* barium bismuth oxide (Ba2BiO4) in P1: DFT-r2SCAN spontaneous electric polarisation (P_s) 1.9 μC/cm², upper-bound estimate of the polarization reversal barrier E_b 2.0 meV atom⁻¹, polar double-well depth (upper bound) -0.4 meV atom⁻¹, upper bound on the ideal switching field 33.9 MV/cm, nonpolar reference energy per atom above the polar state -0.4 meV atom⁻¹
* MgGaAlTe3Se in P1: r2SCAN+SOC ratio of electrical conductivity to relaxation time along the highest-conductivity axis at 900 K without doping 0.00012 ×10¹⁸ per Ω m s, second-largest eigenvalue of the σ/τ tensor at zero doping and 900 K 0.00011 ×10¹⁸ per Ω m s, σ/τ (no doping, third principal direction, T = 900 K) 8e-05 ×10¹⁸ per Ω m s
* L12 TmAl3: DFT-r2SCAN highest lattice vibrational frequency 302 cm-1, centroid of the phonon DOS 210 cm-1, equivalent Debye temperature for the first phonon frequency moment 403 K, maximum phonon gap 23 cm-1, zero-point energy (ZPE) 39.1 meV atom⁻¹, constant-volume specific heat (Cv, 298 K) 0.364 kJ/(kg K)
* barium strontium magnesium antimonide (BaSrMgSb2) in Cmc2_1: r2SCAN and r2SCAN+rVV10 (remark: signs depend on the cell's orientation) electronic contribution to the Pockels coefficient r33 0.64 pm/V, electronic contribution to the Pockels coefficient r23 -0.38 pm/V, electronic contribution to the Pockels coefficient r42 -0.38 pm/V, electronic contribution to the Pockels coefficient r13 0.38 pm/V, electronic contribution to the Pockels coefficient r51 0.40 pm/V